{"formula": "amorphous Ga2O3 (a-Ga2O3)", "case": "Ga atom (bonded to 4 O; to 5 O without the defect; 3.14 Å from the defect) at an O vacancy holding two H (charge 0; as two H on metals; the missing O was bonded to 3 Ga; nearest metals Ga at 1.7 Å, Ga at 1.9 Å, Ga at 2.1 Å, Ga at 2.9 Å and Ga at 3.2 Å)", "xc": "DFT-r2SCAN", "remark": "not checked against measurements; a learned potential made the glass; with the core hole its sign may differ", "Ga 1s binding energy shift in the initial-state approximation, relative to the Ga mean in the pristine film [eV]": 0.15, "initial-state Ga 1s core-level binding energy shift relative to the same atom in the defect-free structure [eV]": 0.02}
{"formula": "amorphous InGaZnO4 (a-InGaZnO4)", "case": "Ga atom (bonded to 4 O; 2.04 Å from the defect) at an O vacancy (charge 0; the missing O was bonded to 2 In, 1 Ga and 1 Zn; nearest metals In at 1.9 Å, Zn at 2.0 Å, Ga at 2.0 Å, In at 2.1 Å and Zn at 3.3 Å)", "xc": "DFT-r2SCAN", "remark": "not checked against measurements; a learned potential made the glass; with the core hole its sign may differ", "Ga 1s binding energy shift in the initial-state approximation, relative to the Ga mean in the pristine film [eV]": -0.15, "initial-state Ga 1s core-level binding energy shift relative to the same atom in the defect-free structure [eV]": -0.32}